DFT results

When a free-standing (011) slab of polar orthorhombic (Pca21) HfO2 with 12 cation layers (polar c axis, 1 O²⁻ moved from the negative face to the positive face per 1×2 surface supercell of 74 Å²) is calculated with r2SCAN+rVV10 (remark: not checked against measurements), the change from the bulk in the spacing between cation layers 1 and 2 (counted from the polarization's positive face) is -16.8 %, the change from the bulk in the spacing between cation layers 2 and 3 (counted from the polarization's positive face) is 5.1 %, the change from the bulk in the spacing between cation layers 3 and 4 (counted from the polarization's positive face) is -2.3 %, the change from the bulk in the spacing between cation layers 4 and 5 (counted from the polarization's positive face) is 0.6 %, the change from the bulk in the spacing between cation layers 5 and 6 (counted from the polarization's positive face) is -0.7 % and the change from the bulk in the spacing between cation layers 6 and 7 (counted from the polarization's positive face) is 0.3 %.

We ran r2SCAN+rVV10 on an isolated slab with 6 metal-atom layers built from bulk antipolar Pbca Hf0.5Zr0.5O2 in the (010) orientation (indexed on a 10.0 × 5.2 × 5.1 Å cell, Hf and Zr in alternate planes, in-plane lattice relaxed, with areas as cut, bare) (remark: this method missed its lab check) and found that its change from the bulk in the spacing between cation layers 1 and 2 (counted from the face with the higher vacuum level) is -4.3 %, its change from the bulk in the spacing between cation layers 2 and 3 (counted from the face with the higher vacuum level) is 0.1 %, its change from the bulk in the spacing between cation layers 3 and 4 (counted from the face with the higher vacuum level) is -0.5 %, its change from the bulk in the spacing between cation layers 4 and 5 (counted from the face with the higher vacuum level) is 0.4 % and its change from the bulk in the spacing between cation layers 5 and 6 (counted from the face with the higher vacuum level) is -3.3 %.

We ran r2SCAN+rVV10 on a free-standing (001) film of 7 cation layers cut from tetragonal (P42/nmc) ZrO2 (indexed on a 3.6 × 3.6 × 5.2 Å cell, bare) (remark: this method missed its lab check) and found that its change from the bulk in the spacing between cation layers 1 and 2 (counted from the surface, mean of both faces) is 1.7 %, its change from the bulk in the spacing between cation layers 2 and 3 (counted from the surface, mean of both faces) is 0.8 % and its change from the bulk in the spacing between cation layers 3 and 4 (counted from the surface, mean of both faces) is 0.5 %.